Calculated properties

r²SCAN+rVV10 with HSE06 band edges run on TeSe (space group P1), N on Se's site, site 1a at 0.73 0.77 0.84, in the growth that favours it most finished: defect formation enthalpy with the Fermi energy at midgap = 3.39 eV
r2SCAN run on β-gallium oxide, vacancy-mediated fluorine diffusion on the oxygen sublattice, q=+1 (remark: this method missed its lab check) finished: diffusion barrier along [0 1 0] = 3.37 eV